wurtzite AlN [P63mc], Li on Al's site next to a vacancy of N, charge 0, spin 1/2, about Cs symmetry, nucleus: N with 4 Al at 1.85 to 1.91 Å, 1.85 Å from the atom with the most spin, mean of 2 alike, the higher in isotropic coupling's size of 2 such; HSE06; ¹⁴N A-tensor eigenvalue of smallest magnitude 4.78 MHz; principal component of A(¹⁴N) with the second-largest magnitude 4.81 MHz; principal ¹⁴N hyperfine coupling constant of largest magnitude 9.51 MHz; core spin-polarisation contribution to the ¹⁴N Fermi contact term -1.36 MHz